Simulation summary

Cu2OsTi8Te [C2/m] by HSE06+D3 -> heat of formation -0.34 eV atom⁻¹